First-principles data

BKS (force field) predicts that orthorhombic tridymite (SiO$_2$) (C222$_1$) (-0.8% [100] uniaxial strain) has a lowest optical phonon at the zone centre (negative if imaginary) of 41.22 cm⁻¹.
PBE predicts that orthorhombic SnSi$_2$Ge$_3$ (Imm2) has a lowest optical phonon at the zone centre (negative if imaginary) of 64.35 cm⁻¹.
PBE predicts that rhombohedral Al$_2$S$_3$ (R$\bar{3}$c) (+3% biaxial strain parallel to (0001)) has a lowest optical phonon at the zone centre (negative if imaginary) of 160.8 cm⁻¹.
PET-OMat-S (machine-learned potential) gives rhombohedral Li$_2$TaPO$_6$ (R$\bar{3}$) a lowest optical phonon at the zone centre (negative if imaginary) of 142.6 cm⁻¹.
PBEsol predicts that orthorhombic Ga$_2$AlP$_3$ (Imm2) has a lowest optical phonon at the zone centre (negative if imaginary) of 99.89 cm⁻¹, a mean electronic relative permittivity of 9.815 and a long-wavelength refractive index (mean over directions) of 3.133.
PBE gives cubic Ca$_2$SnZrO$_6$ (Fm$\bar{3}$m) a lowest optical phonon at the zone centre (negative if imaginary) of -225.3 cm⁻¹.
PET-OMat-S (machine-learned potential) gives monoclinic Ga$_6$N$_5$As (Cm) a lowest optical phonon at the zone centre (negative if imaginary) of 72.86 cm⁻¹.
rigid-ion Morse (force field) predicts that rutile SnO$_2$ (P4$_2$/mnm) (at 4.5 GPa) has a lowest optical phonon at the zone centre (negative if imaginary) of 159.0 cm⁻¹.
MACE-MPA-0 (machine-learned potential) predicts that rhombohedral ordered Mg$_{0.75}$Zn$_{0.25}$O (R$\bar{3}$m) (+1% [11$\bar{2}$0] uniaxial strain) has a lowest optical phonon at the zone centre (negative if imaginary) of 110.5 cm⁻¹.
GFN1-xTB (tight binding) gives zinc-blende InP (F-43m) (+1.5% biaxial strain in the (001) plane) a lowest optical phonon at the zone centre (negative if imaginary) of 325.0 cm⁻¹.
PBE+D3(BJ) predicts that trigonal ordered WSe$_{1.75}$Te$_{0.25}$ (P3m1) (-3.6% biaxial strain parallel to (0001)) has a lowest optical phonon at the zone centre (negative if imaginary) of 19.13 cm⁻¹.
PET-OMat-S (machine-learned potential) gives cubic NiW$_2$ (Fm$\bar{3}$m) a lowest optical phonon at the zone centre (negative if imaginary) of 127.1 cm⁻¹.
PBEsol gives trigonal ordered In$_{0.5}$Ga$_{0.5}$P (P3m1) (+5.4% [1$\bar{1}$00]/[11$\bar{2}$0] shear strain) a lowest optical phonon at the zone centre (negative if imaginary) of 59.18 cm⁻¹.
PBE predicts that tetragonal ordered Sn$_{0.5}$Si$_{0.5}$C (P$\bar{4}$m2) has a lowest optical phonon at the zone centre (negative if imaginary) of 230.8 cm⁻¹ and a mean electronic relative permittivity of 8.553.
PET-OMat-S+D3(BJ) (machine-learned potential) gives trigonal ordered In$_{0.5}$Ga$_{0.5}$N (P3m1) (+2.4% [0001]/[1$\bar{1}$00] shear strain) a lowest optical phonon at the zone centre (negative if imaginary) of 106.8 cm⁻¹.
MACE-MPA-0 (machine-learned potential) predicts that GdYSi4 (I-4m2) has a lowest optical phonon at the zone centre (negative if imaginary) of 75.79 cm⁻¹.